Simulation summary

PBEsol gives a neutral Li interstitial in CsYCdBr6 (P312) (27-atom cell) (remark: doubtful: the cell's symmetry or starting geometry may have kept it from a lower structure) a calculated width of the largest electronic gap close to EF of 3.303 eV and a calculated HOMO-LUMO energy gap ΔEHL of 0.000 eV. r2SCAN+rVV10 predicts that Sn2Si5 (C2/m) (remark: doubtful: the gap is so narrow that the bands may be inverted) has an electron band mass of 0.30 m₀. r2SCAN+D3(BJ)-ATM predicts that B substituting for Si in zirconium(IV) silicate (ZrSiO4) (#141) (1 in every 8 substituted) has a calculated width of the largest electronic gap close to EF of 4.731 eV and a calculated HOMO-LUMO energy gap ΔEHL of 0.285 eV. When undoped ZrSiO4 (body-centred tetragonal, I41/amd) is measured, the band gap is 6.5 eV (approximate). SevenNet-l3i5+D3(BJ) (machine-learned potential) predicts that the (100) BaCuSeF surface (#129) (film 6.2 angstroms in thickness) has a surface energy σ of 0.61 J m-2. PBEsol+DMFT predicts that GdNiO3 (R-3c) has a largest lasting magnetic moment of any d shell in the paramagnetic regime of 0.580 Bohr magnetons and a largest instantaneous d-shell magnetic moment of 1.351 Bohr magnetons. LDA gives Pb substituting for Ga in MAX-phase Ta2GaC (1 in every 8 substituted) a density of states within about 0.4 eV of the Fermi energy of 0.386 states/eV per atom. SOGGA predicts that Ir substituting for Si in CsCl-type iron monosilicide (1 in every 16 substituted) has a density of states within about 0.4 eV of the Fermi energy of 0.615 states/eV per atom. r2SCAN predicts that the (10-10) surface of Au5Sn (R32) (8.8 Å film) has a vacuum work function of 4.80 eV. PET-OMAD-S (machine-learned potential) gives Se substituting for Mo in cubic BaMoO3 (1 in every 8 substituted) (remark: doubtful: the cell's symmetry or starting geometry may have kept it from a lower structure) a substitution energy E_sub of 5.47 eV. r2SCAN gives the (100) surface of LiCaBi (Pnma) (15.4 Å film) a surface energy σ of 0.88 J m-2. r2SCAN predicts that the (10-10) Rh3Sn surface (#194) (film 9.6 angstroms in thickness) has a mean nearest-neighbor separation of 2.682 angstrom, a distance between the top and bottom atomic planes of the slab of 8.023 angstrom and a shortest interatomic distance of 2.614 angstrom. LDA gives Lu substituting for Mo in D019 MoIr3 (1 in every 6 substituted) a density of states within about 0.4 eV of the Fermi energy of 0.554 states/eV per atom.